Computed values

| compound | space group | theory | volume [Å³/atom] |
|---|---|---|---|
| Sr2Ni2O5 | Amm2 | r²SCAN+U | 13.1 |
| hexagonal BePTi | P6₃/mmc, #194 | r²SCAN | 11.9 |